Compound  Case  Theory  Remark  Mean bond length ⟨r⟩ of the stretching bonds [Å]
hydroxylated (101) face of α-cristobalite SiO2 with 4.9 OH nm⁻² present as single silanols  band of the O-H stretch of hydrogen-bonded OH bonded to Si (the higher in wavenumber of 2 such; one mode per cell) at the reacting site after the step O-Ru(EtCp)* + N2H4 → O-Ru(NHNH2)* + EtCpH (earlier: Ru(EtCp)(dmpd) binds at O-H and loses dmpd as Hdmpd; dmpd = 2,4-dimethylpentadienyl), A_cell = 1.6 nm²  rev-vdW-DF2  the product may have lower forms  0.991